Computed values

wurtzite GaN (space group P63mc), Nb on Ga's site, charge +1, 1 unpaired electron, no free-carrier scattering, 1e20 defects/cm³
functional: r2SCAN + T-matrix and Boltzmann transport
remark: this method missed its lab check on dopants that give free carriers; leaves out scattering by the defect's spin or reorientation
⟨τ_ph-def⁻¹⟩ at 1 THz (mass difference only): 0.0052 ns⁻¹
⟨τ_ph-def⁻¹⟩ at 1.5 THz (mass difference only): 0.028 ns⁻¹
⟨τ_ph-def⁻¹⟩ at 2 THz (mass difference only): 0.10 ns⁻¹
⟨τ_ph-def⁻¹⟩ at 3 THz (mass difference only): 0.76 ns⁻¹
⟨τ_ph-def⁻¹⟩ at 4 THz (mass difference only): 5.9 ns⁻¹
⟨τ_ph-def⁻¹⟩ at 6 THz (mass difference only): 9.2 ns⁻¹